Simulation summary

With PET-MAD-S 1.6+D3(BJ) (machine-learned potential), we obtain for Hf2Sn3S9Se [Cm] a lowest optical phonon frequency at Γ (imaginary shown as negative) of 32.04 1/cm. Calculations on Ge1 Nb1 Ti1 [P4/nmm, no. 129] with PBEsol yield a B_0 of 170 GPa.